First-principles data

With r²SCAN+rVV10, we obtain for WVRe2Te8 [Imm2, #44] (remark: doubtful: the average over energy may be far from the value at the Fermi level itself, and can even change the other way) a near-Fermi-level density of states (DOS, window half-width ≈ 0.4 eV) of 0.569 states/eV per atom. With PET-OMat-S (machine-learned potential), we obtain for TaVAl6 [Cmmm] (+1% biaxial strain in the (010) plane) a cell volume per atom of 15.7 Å³ per atom. Calculations on h-tungsten trioxide [P6/mmm, #191] (+3.38% [1-100]/[0001] shear strain) with SOGGA yield a calculated smallest direct gap of 1.341 eV. As measured, unstrained WO3 (P21/c) has a smallest direct gap of 3.5 eV (direct optical gap, photoelectrochemical). With GFN1-xTB (tight binding), we obtain for GaAl3BP5 [R3m, #160] a lowest optical-branch frequency at the BZ center (negative for an imaginary mode) of 60.09 cm⁻¹. Calculations on CuHfN2 [I41/amd] with PET-MAD-S 1.6 (machine-learned potential) yield a compression modulus of 202 GPa. Calculations on Cs3GeSb3 [Cm, #8] with DFT (PBEsol) (remark: doubtful: the gap is so narrow that the bands may be crossed or inverted) yield a calculated VBM–CBM gap of 0.02 eV. Calculations on ordered PtS1.5Te0.5 [P3m1, #156] with r²SCAN+rVV10 yield a near-Fermi-level density of states (DOS, window half-width ≈ 0.2 eV) of 0.127 states/eV per atom. Calculations on Sn2Ge5Se3Te4 [Cm, #8] with DFT (r2SCAN) yield a min. Ge–1NN distance of 2.591 Å and a maximum distance from Ge to its first-shell neighbors of 3.559 Å. With rMS-RPBEl, we obtain for Mn2Cr3AlS8 [R-3m, #166] a magnetization M of 0.07 μ_B/atom. Calculations on MgInAlSe4 [I-4] with SevenNet-0 (machine-learned potential) (remark: without LO-TO splitting) yield a highest-frequency Γ mode without LO–TO splitting of 328 cm⁻¹. With DFT (r2SCAN), we obtain for AlNbCN [C2/m, #12] a near-Fermi-level density of states (DOS, window half-width ≈ 0.2 eV) of 0.252 states/eV per atom. With TM, we obtain for Fe6CoPt2Ni [P4mm, #99] (P = 7.5 GPa) a magnetization M of 1.98 μ_B/atom.